According to r²SCAN, an O atom (bonded to 1 In, 1 Ga and 1 Zn; 2.78 Å from the defect) at an O vacancy with one H 2.0 Å away (charge -1; as H on metal; the missing O was bonded to 1 In and 2 Ga; the metals nearest to the vacant site are In at 1.5 Å, Ga at 2.0 Å, Ga at 2.6 Å, Zn at 3.3 Å and Ga at 3.4 Å) in amorphous mixed oxide of indium, gallium and zinc in the atomic proportions 2:3:1 (remark: such values missed their lab check; a learned potential made the glass; it may ionize in a larger cell; metals trap two of the electrons, and in HSE06 such forms are almost never as stable as charge +1) has an oxygen-17 quadrupolar coupling C_Q of 5.77 MHz and an EFG tensor asymmetry of 0.44.
According to LAK on r2SCAN geometries, an O atom (bonded to 1 In and 2 Ga; 2.07 Å from the defect) at an O vacancy (charge +2; the missing O was bonded to 4 Ga; nearest metals Ga at 2.1 Å, Ga at 2.3 Å, Ga at 2.4 Å, Ga at 2.7 Å and Ga at 3.1 Å) in amorphous In-Ga oxide (In:Ga = 1:5) (remark: such values missed their lab check; a learned potential made the glass; includes a lasting rearrangement of the glass) has an oxygen-17 quadrupolar coupling C_Q of 4.96 MHz.
At the LAK on r2SCAN geometries level, an O atom (bonded to 1 In and 3 Zn at 1.93 to 2.18 Å) in amorphous mixed oxide of indium, gallium and zinc in the atomic proportions 1:1:4 (defect-free, quenched sample 5) (remark: such values missed their lab check; a learned potential made the glass) shows an oxygen-17 quadrupolar coupling C_Q of -3.71 MHz.
According to r2SCAN with semicore states, an O atom (bonded to 1 Ga and 2 Zn at 1.80 to 1.96 Å) in amorphous In-Ga-Zn oxide (In:Ga:Zn = 2:1:2) (defect-free, quenched sample 6) (remark: such values missed their lab check; a learned potential made the glass) has an oxygen-17 quadrupolar coupling C_Q of 4.17 MHz.
At the r²SCAN level, an O atom (bonded to 1 In, 2 Ga and 1 Zn; 2.96 Å from the defect) at an O vacancy holding one H (charge -1; as H on metal; the missing O was bonded to 3 Ga; nearest metals Ga at 1.7 Å, Ga at 1.7 Å, Ga at 1.7 Å, Ga at 3.5 Å and Ga at 3.7 Å) in amorphous In-Ga-Zn oxide (In:Ga:Zn = 1:4:1) (remark: such values missed their lab check; a learned potential made the glass; metals trap two of the electrons, and in HSE06 such forms are almost never as stable as charge +1) shows an oxygen-17 quadrupolar coupling C_Q of 2.29 MHz and an EFG tensor asymmetry of 0.72.
According to r²SCAN, an O atom (bonded to 1 In, 1 Ga and 1 Zn; 3.29 Å from the defect) at an O vacancy with one H 3.6 Å away (charge -1; as H on metal; the missing O was bonded to 2 In, 1 Ga and 1 Zn; the metals nearest to the vacant site are Zn at 1.8 Å, In at 1.8 Å, Zn at 2.5 Å, In at 2.7 Å and In at 3.5 Å) in amorphous mixed oxide of indium, gallium and zinc in the atomic proportions 4:1:1 (remark: such values missed their lab check; a learned potential made the glass; it may ionize in a larger cell; metals trap two of the electrons, and in HSE06 such forms are almost never as stable as charge +1) has an oxygen-17 quadrupolar coupling C_Q of 5.86 MHz and an EFG tensor asymmetry of 0.51.
According to r²SCAN, an O atom (bonded to 1 In and 2 Ga; 3.02 Å from the defect) at interstitial H (charge +1; as a hydroxyl; nearest metals Ga at 2.4 Å, In at 2.6 Å, In at 2.7 Å, In at 3.0 Å and Ga at 3.1 Å) in amorphous In-Ga oxide (In:Ga = 1:2) (remark: such values missed their lab check; a learned potential made the glass) has an oxygen-17 quadrupolar coupling C_Q of 4.82 MHz and an EFG tensor asymmetry of 0.67.
According to LAK on r2SCAN geometries, an O atom (bonded to 2 In and 1 Zn; 3.93 Å from the defect) at an O vacancy with one H 2.2 Å away (charge -1; as H on metal; the missing O was bonded to 2 In and 1 Ga; the metals nearest to the vacant site are In at 1.4 Å, In at 1.9 Å, Ga at 2.9 Å, Zn at 3.0 Å and Ga at 3.1 Å) in a-InGaZnO₄ (low density, 5.53 g/cc) (remark: such values missed their lab check; a learned potential made the glass; it may ionize in a larger cell; metals trap two of the electrons, and in HSE06 such forms are almost never as stable as charge +1) has an oxygen-17 quadrupolar coupling C_Q of 3.65 MHz.
At the r²SCAN level, an O atom (bonded to 2 Ga and 2 Zn; to 2 Ga and 1 Zn without the defect; 3.23 Å from the defect) at an O vacancy holding two H (charge 0; as two H on metals; the missing O was bonded to 1 Ga and 3 Zn; nearest metals Zn at 1.7 Å, Zn at 2.0 Å, Ga at 2.3 Å, Zn at 2.9 Å and Ga at 3.2 Å) in amorphous In-Ga-Zn oxide (In:Ga:Zn = 1:3:2) (remark: such values missed their lab check; a learned potential made the glass) shows an oxygen-17 quadrupolar coupling C_Q of 3.67 MHz and an EFG tensor asymmetry of 0.73.
According to LAK on r2SCAN geometries, an O atom (neighbours Ga at 1.92 Å (which has 4 O), Ga at 1.98 Å (3 O), Ga at 2.03 Å (5 O), Zn at 2.18 Å (4 O); 2.8 Å from the defect) at interstitial H (charge -1; as H on metal; nearest metals Ga at 1.5 Å, Ga at 3.3 Å, Zn at 3.3 Å, Ga at 3.3 Å and Ga at 3.4 Å) in amorphous ternary oxide containing gallium and zinc in a mole ratio of 2 to 1 (remark: such values missed their lab check; a learned potential made the glass; usually not the lowest form at this charge; includes a lasting rearrangement of the glass; the sign means little, as η is near 1) has an oxygen-17 quadrupolar coupling C_Q of 2.23 MHz and an EFG tensor asymmetry of 0.91.
According to r²SCAN, an O atom (bonded to 3 In and 1 Zn; 3.00 Å from the defect) at an O vacancy (charge +2; the missing O was bonded to 3 In and 1 Zn; nearest metals In at 2.2 Å, In at 2.4 Å, Zn at 2.7 Å, In at 2.7 Å and Zn at 2.9 Å) in amorphous mixed oxide of indium, gallium and zinc in the atomic proportions 3:1:1 (remark: such values missed their lab check; a learned potential made the glass) has an oxygen-17 quadrupolar coupling C_Q of 2.88 MHz and an EFG tensor asymmetry of 0.25.
At the HSE06 on r2SCAN geometries level, an O atom (bonded to 2 In and 1 Zn; to 2 In and 2 Zn without the defect; 2.73 Å from the defect) at an O vacancy holding one H (charge -1; as H on metal; the missing O was bonded to 4 In; nearest metals In at 1.7 Å, In at 2.4 Å, In at 2.4 Å, In at 2.8 Å and Zn at 3.4 Å) in amorphous ternary oxide containing indium and zinc in a mole ratio of 5 to 1 (remark: such values missed their lab check; a learned potential made the glass; metals trap two of the electrons, and in HSE06 such forms are almost never as stable as charge +1) shows an oxygen-17 quadrupolar coupling C_Q of 4.22 MHz.
According to LAK on r2SCAN geometries, an O atom (bonded to 2 In and 2 Zn at 1.96 to 2.30 Å) in amorphous In-Zn oxide (In:Zn = 1:3) (defect-free, quenched sample 5) (remark: such values missed their lab check; a learned potential made the glass) has an oxygen-17 quadrupolar coupling C_Q of -1.82 MHz.
According to LAK on r2SCAN geometries, an O atom (bonded to 2 Ga and 1 Zn; 2.92 Å from the defect) at interstitial H (charge +1; as a hydroxyl; nearest metals Ga at 2.4 Å, Ga at 2.4 Å, Ga at 2.5 Å, Ga at 2.9 Å and Zn at 3.1 Å) in amorphous ternary oxide containing gallium and zinc in a mole ratio of 5 to 1 (remark: such values missed their lab check; a learned potential made the glass) has an oxygen-17 quadrupolar coupling C_Q of 5.10 MHz.
According to LAK on r2SCAN geometries, an O atom (bonded to 1 In and 2 Ga; 2.93 Å from the defect) at interstitial H (charge +1; as a hydroxyl; nearest metals Ga at 2.5 Å, In at 2.6 Å, In at 2.8 Å, In at 3.1 Å and In at 3.3 Å) in amorphous mixed oxide of indium, gallium and zinc in the atomic proportions 3:2:1 (remark: such values missed their lab check; a learned potential made the glass) has an oxygen-17 quadrupolar coupling C_Q of 3.40 MHz.
According to LAK on r2SCAN geometries, an O atom (bonded to 2 In and 2 Zn; 2.80 Å from the defect) at an O vacancy (charge 0; the missing O was bonded to 2 In, 1 Ga and 1 Zn; nearest metals In at 1.7 Å, In at 1.9 Å, Zn at 2.6 Å, Ga at 3.2 Å and Ga at 3.3 Å) in amorphous mixed oxide of indium, gallium and zinc in the atomic proportions 5:1:3 (remark: such values missed their lab check; a learned potential made the glass) has an oxygen-17 quadrupolar coupling C_Q of 2.74 MHz.